* AlBAsSb (space group R3m): r2SCAN+rVV10 formation energy from the elements 0.27 eV/atom
* Pb3Cd2S4Se (space group R3m): DFT-PBE formation energy from the elements -0.51 eV/atom
* CoSi (space group Fm-3m): MACE-MPA-0 (machine-learned potential) formation energy from the elements 0.12 eV/atom [experiment: CoSi (P213): formation enthalpy = -100.42 kJ/mol]
* InGaAlSb3 (space group P3m1): DFT-PBEsol formation energy from the elements -0.09 eV/atom